Calculated properties

DD-RSH-CAM with spin-orbit coupling run on zinc-blende AlAs [F-43m] finished: offset of the lowest direct gap above the band gap calculated with DD-RSH-CAM = 0.87 eV
HSE06 hybrid DFT run on CsVN₂ [Fd-3m, no. 227] finished: calculated bandgap energy = 1.26 eV